Computed values

| Crystal | Case | Theory | Result |
|---|---|---|---|
| the transition state of the gas-phase silylation SiHCl3 + SiH4 → SiH3SiHCl2 + HCl | singlet path | ωB97X-D3(BJ) | Si-Cl distance (breaking bond) 2.54 Å; Si-Cl Mayer bond order (breaking bond) 0.52; H-Si distance (breaking bond) 1.75 Å; H-Si Mayer bond order (breaking bond) 0.33; Si-Si distance (forming bond) 2.58 Å; Si-Si Mayer bond order (forming bond) 0.53 |
| transition state in the aqueous cleavage of the Si-Cl bond of Si(OH)3-Cl by HF | 3 further explicit waters, etchant at 1 mol/L, direct path with no adduct; at this point: Si-F forms, Si-Cl breaks and 2 H transfers | B3LYP-D4/C-PCM | Si-Cl distance (bond to the leaving group) 2.151 Å; magnitude of the imaginary frequency 270 cm-1; Si-F distance (forming bond) 2.237 Å; angle between the forming bond and the bond to the leaving group 176 degrees |
| third transition state in the aqueous cleavage of the Si-Cl bond of SiCl2(OH)-Cl by acid hydrolysis with H3O⁺ | 3 further explicit waters, etchant at 1 mol/L, associative path; at this point: Si-Cl breaks | B3LYP-D4/C-PCM | Si-Cl distance (bond to the leaving group) 2.612 Å; magnitude of the imaginary frequency 120 cm-1 |